Simulation summary

At the HSE06 level, the (110) facet of In$_2$HfCl$_2$Br$_4$ in C2/m (11.7 Å thick) shows an electron affinity of 3.3 eV.